Calculated properties

SnSe, doped with 10^19.6 cm⁻³ Na, grown at 300 °C with anion share 1 was studied in VASP (PBEsol) (remark: in holes, at the solubility limit), where its doping limit in cm⁻³ (log10) equals 20.32.

Within our DFT code (r2SCAN), Ta-doped WSe2 (10^19.9 cm⁻³) grown at 1000 °C with an anion share of 0.6 (remark: in holes, at the solubility limit) is found to have a doping limit in cm⁻³ (log10) of 20.96.

Ba1 O3 Ta1 (space group Pm-3m, no. 221) was studied in r2SCAN, where its computed band gap equals 0.00 eV.

The (10-10) facet of Ir5 Th1 (space group P6/mmm, no. 191) was studied in r2SCAN+rVV10, where its E_surf equals 2.39 J m⁻².